HSE06-D3(BJ)//r2SCAN+rVV10 gives the reaction [C2H3O2]* + Mo(NtBu)2(NMe2)2 → NMe2* + [C2H3O2]Mo(NtBu)2(NMe2) (Mo(NtBu)2(NMe2)2 = bis(tert-butylimido)bis(dimethylamido)molybdenum) at a full inhibitor layer of acetic acid (bound by AcOH + NH2* → C2H3O2* + NH3; 4.3 per nm²) on amorphous Si$_3$N$_4$ with 4.3×10¹⁴ cm⁻² NH$_2$ and 4.3×10¹⁴ cm⁻² NH (lateral cell area: 1.16 nm²) (remark: not checked against measurements; an unconfirmed saddle; crowded by its periodic images; its edge-sharing tetrahedra may be unusually reactive; one patch of a glass that a learned potential made; other bonds change too; the slab has a lower form) a barrier height measured from the adsorbed state of 2.57 eV.
HSE06-D3(BJ)//r2SCAN+rVV10 gives the reaction SiH3CH3(g) → SiH3* + CH3* (dissociative adsorption) at the two atoms of one dimer (bare Si and bare Si) on otherwise H-terminated Si(001)-(2×1) (2.36 nm² slab cell) (remark: r2SCAN+rVV10 missed its lab check on barriers) a ΔE‡ (from the adsorbed state) of 1.32 eV, an energy of the transition state above the separated reactants of 0.71 eV, a reverse barrier height E$_b$,rev of 3.20 eV and an overall energy barrier (largest rise from any state to a later one) of 1.32 eV.
HSE06-D3(BJ)//r2SCAN+rVV10 with a ωB97M-V cluster correction predicts that the etch step (*O)2SiF2 + CH3F(g) → (*O)SiF3 + *OCH3 (CH3F breaking the Si-O back bond) on amorphous SiO$_2$ with an areal fluorine density of 4.1 atoms/nm² (fourfold-coordinated Si, initially 1.56/1.58 Å from its F neighbors and 1.60/1.61 Å from its O neighbors, 1.61 Å bond dissociates, 1.45 nm² simulation cell) (remark: r2SCAN+rVV10 missed its lab check on barriers; one patch of a glass that a learned potential made; one site of one small amorphous model; the surface is metastable, as it has a lower form) has a barrier height ΔE‡ above the adsorbed pre-reaction complex of 2.52 eV, a ΔE$_{TS}$ vs. isolated reactants of 2.22 eV, a back-reaction barrier of 2.51 eV and an overall energy barrier (largest rise from any state to a later one) of 2.52 eV.
rev-vdW-DF2//r2SCAN+rVV10 gives the reaction Ge (second layer) + Si (top layer) → Ge (top layer) + Si (second layer) (direct exchange between the top two layers; the two bonded atoms swap places directly, with no adatom or vacancy to help) on Si(001)-(2×1):Cl at an in-plane strain of −3.0% (2.22 nm² slab cell) (remark: not checked against measurements; a structure isn't fully relaxed) a barrier height of 2.75 eV, a reverse barrier height E$_b$,rev of 2.44 eV and an overall energy barrier (largest rise from any state to a later one) of 2.75 eV.